Simulation summary

According to HSE06, a N atom occupying a S lattice site in LaInGeS4 (No. 4) (site 2a at 0.01 0.26 0.78) has a (+1/-1) level relative to the valence band maximum of 0.92 eV and a (+1/-1) level's depth below the conduction band minimum of 1.25 eV.
At the r2SCAN level, the (101) face of HoFe2Ge2 (No. 139) (top layer Fe, then Ge and, on the other side, top layer Ho, then Fe) shows a surface energy averaged over both terminations of 1.68 J m⁻² and a mean direction-averaged surface stress (tensile positive) of -0.2 N/m.
At the HSE06 level, a Be atom occupying a Ga lattice site neighboring F at an interstitial site in wurtzite GaN (remark: Be_Ga–F_i(+1) can rearrange into a lower defect; Be_Ga–F_i can rearrange into a lower defect; F_i can rearrange into a lower defect) shows a binding energy of the complex (Fermi level at the valence band maximum, > 0 is attractive) of 1.55 eV.
At the r2SCAN level, the (111) face of Heusler Co2ZrAl (top layer a half-occupied layer of Zr, then Co) shows a surface energy σ of 2.65 J m⁻².